Simulation summary

4H-SiC, Co_{Si}, at the h site of Si, total magnetic moment 4 μ_B for q = -1 and 3 μ_B for q = -2 | HSE06 + one-dimensional multiphonon theory (remark: the spin is unsure; from an extrapolated curve; other routes probably dominate; such values missed their lab check badly, and real capture can be far faster) | hole trapping cross-section at 300 K, direct multiphonon mechanism, trap charge -2 before capture: 1.1e-24 cm² | hole trapping cross-section at 150 K, direct multiphonon mechanism, trap charge -2 before capture: 1.4e-24 cm² | hole trapping cross-section at 450 K, direct multiphonon mechanism, trap charge -2 before capture: 1.8e-24 cm² | direct multiphonon hole capture coefficient at 300 K for the defect in charge state -2: 9.9e-18 cm³/s | apparent activation energy Eσ for hole capture at charge -2, from the cross-section near 300 K: 0.01 eV
monoclinic HfO2 (P21/c, No. 14), Os_{Hf}, overall spin moment 2 μB when the defect charge is 0, 1 μB when it is -1 | HSE06 + one-dimensional multiphonon theory (remark: such values missed their lab check badly, and real capture can be far faster) | direct nonradiative multiphonon electron capture cross section at T = 300 K, initial charge state 0: 5.7e-20 cm² | direct nonradiative multiphonon electron capture cross section at T = 150 K, initial charge state 0: 2.3e-20 cm² | direct nonradiative multiphonon electron capture cross section at T = 450 K, initial charge state 0: 2.1e-19 cm² | Cn (300 K, direct multiphonon capture, defect charge q = 0 before capture): 5.3e-13 cm³/s | Eσ for electron capture near 300 K, initial charge state q = 0: 0.07 eV
beta-Si3N4, Sb_{N}, 3-fold Si-coordinated N site, mean distance 1.74 Å, total magnetic moment 1 μB for q = +1 and 0 μB for q = 0 | HISS + one-dimensional multiphonon theory with HSE06 coupling (remark: it has rearranged away from the named sites; one charge is never the lowest (negative U); from an extrapolated curve; other routes probably dominate; such values missed their lab check badly, and real capture can be far faster) | hole trapping cross-section at 300 K, direct multiphonon mechanism, trap charge 0 before capture: 3e-20 cm²
wurtzite GaN, Cd_{Ga}-Vac_{N} pair, overall spin moment 0 μB when the defect charge is +2, 1 μB when it is +1 | HSE06 + one-dimensional multiphonon theory (remark: one charge is never the lowest (negative U); other routes probably dominate; such values missed their lab check badly, and real capture can be far faster) | direct nonradiative multiphonon electron capture cross section at T = 300 K, initial charge state +2: 3.2e-20 cm² | direct nonradiative multiphonon electron capture cross section at T = 150 K, initial charge state +2: 5.2e-22 cm² | direct nonradiative multiphonon electron capture cross section at T = 450 K, initial charge state +2: 7.9e-19 cm² | Cn (300 K, direct multiphonon capture, defect charge q = +2 before capture): 8.4e-13 cm³/s | Eσ for electron capture near 300 K, initial charge state q = +2: 0.19 eV | hole trapping cross-section at 300 K, direct multiphonon mechanism, trap charge +1 before capture: 7e-19 cm²
diamond cubic Si, Mg_{Si}, overall spin moment 2 μB when the defect charge is 0, 1 μB when it is -1 | HISS + one-dimensional multiphonon theory with HSE06 coupling (remark: the spin is unsure; the carrier changes its orbital on the way; from an extrapolated curve; other routes probably dominate; such values missed their lab check badly, and real capture can be far faster) | hole trapping cross-section at 300 K, direct multiphonon mechanism, trap charge -1 before capture: 1.2e-18 cm²